At the PET-OMat-S (machine-learned potential) level, ordered Sn$_{0.375}$Si$_{0.125}$Ge$_{0.5}$ (P$\bar{4}$3m, #215) shows an E$_f$ of 0.06 eV per atom.